{"compound": "spinel dicobalt silicate", "method": "r²SCAN+U+rVV10", "largest atomic moment [μB]": 2.62, "magnetisation [T]": 1.04, "experiment": "Co2SiO4 (orthorhombic, Pnma): ordered moment = 3.3 μB (for Co, 4.2 K)"}
{"compound": "Rb4Mn3F12", "space_group": "I41/amd", "method": "r²SCAN+U", "largest atomic moment [μB]": 4.21, "magnetisation [T]": 0.00, "lead of parallel spins over the best other order [meV per magnetic atom]": -25}
{"compound": "Ba2ReTcO6", "space_group": "Fm-3m", "method": "HSE06 hybrid DFT", "largest atomic moment [μB]": 1.57, "magnetisation [T]": 0.00}
{"compound": "γ-iron(III) oxyhydroxide", "space_group": "Cmc21", "method": "r²SCAN+U+rVV10", "largest atomic moment [μB]": 3.96, "magnetisation [T]": 0.00, "lead of parallel spins over the best other order [meV per magnetic atom]": -103, "experiment": "FeO(OH) (α (goethite), Pnma): ordered moment = 4 μB (for Fe); FeO(OH) (goethite, Pnma): saturation magnetisation = 0.0025 T (weak moment from uncompensated spins at vacancies)"}